Simulation summary

VFe5Al2 (space group R-3m, no. 166) | DFT (PBEsol) (remark: doubtful) | ρ_calc 7.195 g/cm^3 | nearest-neighbor distance averaged over all atoms 2.425 Å | lattice constant a 3.973 Å | cell parameter along the c axis 19.46 Å | mean bond length between the Fe site and its 8 nearest neighbours 2.433 Å